Simulation summary

A Zn atom (bonded to 4 O; 2.52 Å from the defect) at an O vacancy holding two H (charge +2; as one H on metal and a hydroxyl; the missing O was bonded to 3 In and 1 Ga; nearest metals In at 2.1 Å, In at 2.2 Å, Ga at 2.3 Å, In at 2.4 Å and Ga at 3.4 Å) in amorphous InGaZnO₄ (a-InGaZnO₄) was studied in DFT (r2SCAN) (remark: such values missed their lab check; a learned potential made the glass), where its quadrupole coupling C_Q of ⁶⁷Zn equals 15.8 MHz and its field-gradient asymmetry η equals 0.83.

the gas-phase reaction SiCpMe3 → SiMe3 + Cp was studied in PBE0-D3(BJ) (remark: not checked against measurements), where its bond dissociation enthalpy at 298 K equals 305.7 kJ/mol and its reaction entropy at 298 K and 1 bar equals 186 J/(mol K).